Computed values

Compound	System	Theory	Remark	Core-level Ru 3d5/2 binding energy (from the Fermi level, calibrated to one measured line) [eV]	Core-level Ru 3d5/2 binding-energy shift (relative to the substrate's own line) [eV]
clean Ru(0001) surface	surface Ru atom (bonded to 9 Ru, and to Zn of the adsorbate; level with the adsorbate-free surface's top heavy atom; one of 3 alike) beside the adsorbed product of the step ZnEt2 → ZnEt* + Et*, coverage 0.99 per nm²	RPBE ΔSCF on r2SCAN+rVV10 geometries	its lab check passed, but had no case like this; the product may have lower forms	279.62	-0.38